1. Al3GaTlAs5 in Imm2: HSE06 calculated band-gap energy 1.31 eV